DFT results

When the Σ9 (114)[1-10] symmetric tilt grain boundary in diamond-cubic Si is calculated with DFT (r2SCAN) (remark: not checked against measurements; a lower structure may exist; may depend on the cell's size), the work of separation is 2.78 J/m².
We ran PBEsol ΔSCF on r²SCAN+rVV10 geometries on a Si atom (in a molecule with no bond to the surface; bonded to 3 O and C) of intact adsorbed Si(nPr)(OMe)3 on a-SiO2 with CH3 bonded to surface Si at 4.1 groups/nm² (coverage 0.69 × 10¹⁴ cm⁻²) (remark: not checked against measurements; one small patch, and a learned potential made the glass) and found that its core-level Si 2p3/2 binding-energy shift (relative to Si bonded to 3 O and C in gaseous Si(nPr)(OMe)3) is -0.73 eV.
We ran RPBE ΔSCF on r²SCAN+rVV10 geometries on an O atom (bonded to O, and to Si of the surface; one of 2 alike) of intact adsorbed O2 on clean (010) face of orthorhombic NiSi (Pnma, shortest axis b) (coverage 0.89 × 10¹⁴ cm⁻²) (remark: not checked against measurements; the thin slab distorts; the surface is metastable, as it has a lower form; at best metastable, as a reacted form is lower) and found that its core-level O 1s binding-energy shift (relative to O bonded to 2 H in gaseous H2O, after adding the adsorbate-free surface's work function) is -4.54 eV.
When cyclo[C(CC)CCH(O)CHCHCH]* + O* → cyclo[C(CC)CCH(O)CCHCH]* + OH* on Mo(111) is calculated with RPBE//rev-vdW-DF2 (remark: not checked against measurements), the reaction energy (each species adsorbed separately) is 0.98 eV.
We ran LAK on r²SCAN geometries on a Zn atom (bonded to 4 O; 3.02 Å from the defect) at an O vacancy (charge 0; the missing O was bonded to 4 Zn; nearest metals Zn at 1.7 Å, Zn at 1.9 Å, Zn at 2.1 Å, Zn at 2.8 Å and Zn at 2.9 Å) in amorphous In-Zn oxide (In:Zn = 1:5) (remark: such values missed their lab check; a learned potential made the glass; it may ionize in a larger cell) and found that its quadrupole coupling C_Q of ⁶⁷Zn is 12.5 MHz.
We ran hybrid DFT (HSE06) on Ru at the Ga position (Ru_Ga) in cubic GaSb (using elemental reference phases for the atomic chemical potentials) (remark: an unsure finite-size correction; a hybrid suits this metal reservoir poorly; not checked against measurements) and found that its formation energy with Fermi level in mid gap is 1.89 eV, its most stable charge with Fermi level in mid gap is 0.00 e, its formation energy with Fermi level at valence band top (charge +1) is 1.72 eV and its formation energy with Fermi level at valence band top (charge 0) is 1.89 eV.
We ran DFT (r2SCAN) on Cl substituting for W at the (211) twin boundary in C11b WSi2 (one impurity atom per 0.85 nm²) (remark: not checked against measurements; the solute relaxes over 1 Å off that site) and found that its segregation energy from a substitutional site in bulk WSi2 (negative if bound) (most stable site) is -2.35 eV.
We ran DFT (r2SCAN) on a N interstitial (N_i) in β-Ga2O3 (C2/m) (M_tot = 0 μ_B at q = +3, M_tot = 1 μ_B at q = +2, metastable state at q = +3) (remark: the same atoms are lower as another defect; such values missed their lab check) and found that its emission width at 0 K (electron capture at charge +3) is 0.59 eV.
When an In atom (bonded to 5 O; 2.63 Å from the defect) at an O vacancy (charge +2; the missing O was bonded to 3 In; nearest metals In at 2.3 Å, In at 2.5 Å, In at 2.6 Å, In at 2.6 Å and Ga at 3.5 Å) in amorphous In-Ga oxide (In:Ga = 3:1) is calculated with DFT (r2SCAN) (remark: not checked against measurements; a learned potential made the glass; without the cell's charged background, about 0.2 eV higher per unit of positive charge; with the core hole its sign may differ), the initial-state In 1s binding-energy shift (relative to its element's mean in the defect-free film) is 0.33 eV and the initial-state In 1s binding-energy shift (relative to the same atom without the defect) is 0.20 eV.
When amidinate transfer from Al(Me-amd)I* to the Al/Ni-terminated NiAl(110) surface to give AlI* and Me-amd* (Me-amd: N,N'-dimethylacetamidinate) is calculated with rev-vdW-DF2 (remark: this method puts whole depositions too far uphill), the reaction energy (each species adsorbed separately) is 0.57 eV.
We ran PBE0-D3(BJ)//ωB97X-D3(BJ) on the gas-phase ion-pair formation e⁻ + IrCl(PF3)2 → Ir(PF3)2⁺ + Cl⁻ + e⁻ (remark: not checked against measurements) and found that its thermochemical threshold energy at 0 K is 8.47 eV.
We ran r²SCAN+rVV10//rev-vdW-DF2 on O2_ads → 2 O_ads on Ru(0001) (preadsorbed acac, 2.5 nm⁻²) (1.59 nm² cell, acac: acetylacetonate) (remark: the same calculation in rev-vdW-DF2 missed its lab check on clean surfaces' barriers; the barrier may be far too high, as the top wasn't joined to the reactant; no saddle, as the path falls straight to the products) and found that its energy of the proposed path's top above the separately adsorbed products is 3.77 eV.
When TiO2:Al,P (rutile, 1 Al_Ti + 1 P_Ti in 8 f.u.) (minimum-energy configuration among those examined, symmetry P1, at zero applied stress) is calculated with r²SCAN+rVV10 (remark: not checked against measurements), the mean bond length of Ti is 1.922 Å, the shortest bond of Ti is 1.768 Å, the effective coordination number of Ti is 5.2, the largest displacement of Ti from its ideal site is 0.26 Å, the mean bond length of P is 1.555 Å and the shortest bond of P is 1.535 Å.
When an isolated system of one neutral aluminum atom and one neutral krypton atom (collision: head-on, energy: CM frame, electronic state: lowest found) is calculated with scalar-relativistic ωB97M-V (remark: not checked against measurements), the distance of closest approach (at 1000 eV) is 0.4964 Å and the distance of closest approach (at 3000 eV) is 0.3238 Å.
When aqueous complex formation ([Pd(H2O)4]^2+ + SO4^2- = [Pd(SO4)(H2O)3] + H2O) (ligand, in any protonation state: sulfate) is calculated with PBE0-D3(BJ)/SMD//B3LYP-D4 with 12 explicit outer waters (remark: the same calculation in ωB97M-V/SMD missed its lab check; the method's mean absolute error on like measurements is 2.2 log units; a structure keeps a stray imaginary mode), the log10 of the binding constant at 25 °C is 9.2.
When CHNH2* on Si-terminated t-MoSi2(112) is calculated with rev-vdW-DF2 (remark: this method missed its lab check; the surface itself rearranges), the formation energy (against CH4(g), NH3(g) and H2(g)) is 1.18 eV.